First-principles data

Crystal & Symmetry & System & Functional & Remark & Energy of substitution [eV] \\
\hline
La2YLuO6 & P21/c & Hf substituting for Lu, 1 in 4 & PBEsol & - & 1.56 \\
KO$_{2}$Cl & Cmcm & chlorine-site bromine (BrCl), 1 in 8 & HSE06 & - & 0.23 \\
CoPdSi & P4/nmm & Ga substituting for Si, 1 in 8 & PBEsol & - & 1.16 \\
Ga$_{3}$PAsSb & P$\bar{4}$m2 & arsenic-site bismuth (BiAs), 1 in 4 & r²SCAN+D3(BJ)-ATM & - & 1.20 \\
AlMn$_{4}$W & F$\bar{4}$3m & manganese-site molybdenum (MoMn), 1 in 16 & MACE-MPA-0 (machine-learned potential) & - & 0.94 \\
AuCu3-type In$_{3}$U & - & indium-site silicon (SiIn), 1 in 24 & PBEsol & - & -0.01 \\
Sc$_{2}$SbSe & P$\bar{6}$m2 & antimony-site tin (SnSb), 1 in 12 & r²SCAN & - & 1.03 \\
ZrHfAs$_{2}$S$_{2}$ & C2 & arsenic-site germanium (GeAs), 1 in 10 & MACE-MPA-0 (machine-learned potential) & - & 0.67 \\
Ca$_{2}$BN$_{2}$F & Pnma & boron-site nickel (NiB), 1 in 8 & PBEsol & - & 4.81 \\
TiPbO$_{3}$ & C2/c & lead-site antimony (SbPb) (site 2 of 2), 1 in 8 & r²SCAN & doubtful: it includes the strain energy of another functional's geometry & 1.70 \\
ZnCo$_{2}$ScGe$_{2}$ & P$\bar{3}$m1 & cobalt-site aluminum (AlCo), 1 in 12 & PBEsol & - & 1.08 \\
PtTe$_{2}$ & C2/m & platinum-site gallium (GaPt), 1 in 12 & r²SCAN+D3(BJ) & - & 0.26 \\
Cu3N & Pm-3m & Ti substituting for Cu, 1 in 24 & SOGGA & doubtful & -0.35 \\
1T-TaS$_{2}$ & P$\bar{3}$m1 & tantalum-site lead (PbTa), 1 in 18 & optB88-vdW & doubtful: it includes the strain energy of another functional's geometry & 3.97 \\
NiNb$_{3}$ & Pm$\bar{3}$n & nickel-site iron (FeNi), 1 in 8 & rev-vdW-DF2 & doubtful: it includes the strain energy of another functional's geometry & 0.13 \\
Ir$_{4}$FeY$_{2}$P$_{3}$ & P$\bar{4}$m2 & iron-site chromium (CrFe), 1 in 4 & N12 & doubtful: it includes the strain energy of another functional's geometry & -0.03 \\
Sn$_{6}$S$_{2}$SeTe$_{3}$ & C2/m & tellurium-site bromine (BrTe) (site 2 of 2), 1 in 9 & PET-MAD-S 1.6 (machine-learned potential) & doubtful: the cells may differ in a second way, such as a distortion that only some of them made, so their differences needn't come from the stated change & -0.79 \\
γ-Nb$_{5}$Si$_{3}$ & - & niobium-site gadolinium (GdNb) (8-fold site), 1 in 20 & MACE-MPA-0 (machine-learned potential) & - & 1.56 \\
Ti5In11 & P4mm & Sn substituting for In (site 1 of 7), 1 in 22 & r²SCAN & - & 0.27 \\
GaIn$_{6}$As$_{7}$ & P1 & arsenic-site germanium (GeAs) (site 3 of 4), 1 in 14 & vdW-DF & doubtful: it includes the strain energy of another functional's geometry & 1.17 \\
InLa$_{3}$O$_{6}$ & Cmc2$_{1}$ & indium-site iron (FeIn), 1 in 4 & vdW-DF-cx & doubtful: it includes the strain energy of another functional's geometry & 0.26 \\
AlY$_{3}$N & Pm$\bar{3}$m & aluminum-site tin (SnAl), 1 in 8 & r²SCAN & - & -0.87 \\
Pd$_{4}$SrSi & Pmma & strontium-site barium (BaSr), 1 in 4 & PBEsol & - & 0.31 \\
ordered CdS$_{0.6}$Te$_{0.4}$ & R3m & sulfur-site iodine (IS) (site 2 of 3), 1 in 12 & r²SCAN+D4+SOC & doubtful: it includes the strain energy of another functional's geometry & 1.12 \\